[HSE06, with a core hole] Mg4VO5 (C2/m, no. 12), element: O: HSE06 range of O 1s core-level binding energies over all sites = 0.06 eV
[HSE06, with a core hole] AlTa3O9 (Pmc21, no. 26): HSE06 range of O 1s core-level binding energies over all sites = 1.70 eV
[HSE06, with a core hole] Nb2O5 (C2, no. 5): HSE06 range of O 1s core-level binding energies over all sites = 0.26 eV
[HSE06, with a core hole] Sr2CeO4 (Pbam, no. 55): HSE06 range of O 1s core-level binding energies over all sites = 0.06 eV
[HSE06, with a core hole] Na2CeO3 (C2/c, no. 15): HSE06 range of O 1s core-level binding energies over all sites = 0.04 eV